Calculated properties

* amorphous InGaZnO_x (In/Ga/Zn molar ratio 2/1/2), O atom (neighbours Zn at 1.92 Å (which has 4 O), Zn at 1.94 Å (4 O), In at 2.01 Å (4 O); 3.12 Å from the defect) at an O vacancy (charge +2; the missing O was bonded to 3 In; nearest metals In at 2.5 Å, In at 2.5 Å, In at 2.5 Å, In at 3.3 Å and Zn at 3.4 Å): LAK ΔSCF on r2SCAN geometries (remark: not checked against measurements; a learned potential made the glass; includes a lasting rearrangement of the glass; without the cell's charged background, about 0.2 eV higher per unit of positive charge) EB(O 1s) − ⟨EB(O 1s, defect-free film)⟩ 0.04 eV
* Al2O3/GaN(0001), O atom (bonded to 3 Al at 1.77 to 1.91 Å; 2.4 Å from the defect's centre; 2.8 Å into the amorphous Al2O3 from the interface at the Ga face (0001) of GaN) at an O vacancy (charge 0; 0.8 Å into the amorphous Al2O3 from the interface at the Ga face (0001) of GaN) in a stack: r2SCAN ΔSCF on HSE06 geometries (remark: atoms' shifts narrowly missed their lab check; one small model of the interface; the glass has partly ordered) ΔBE(O 1s) vs. the interior mean of defect-free amorphous Al2O3 -0.72 eV